DFT results

Within r2SCAN meta-GGA, Ca2InBi5 (I4/mmm) is found to have a cell length a of 7.155 Å and a lattice constant c of 9.403 Å.